First-principles data

With DFT (r2SCAN), we obtain for cubic TmN (space group #225) a density of states within about 0.2 eV of the Fermi level of 2.261 states/eV per atom, a mean Fermi velocity of 1.006 10⁵ m/s, a spin polarisation near the Fermi level of -98.60 % and a largest spin moment on one atom of 1.794 μB. Calculations on a 2D sheet of TiSe₂ (isotropic in-plane strain of +2%) with DFT (r2SCAN) yield an energy relative to the unstrained cell of 5.583 meV/atom and a mean in-plane stress, positive in tension of 1.598 N/m.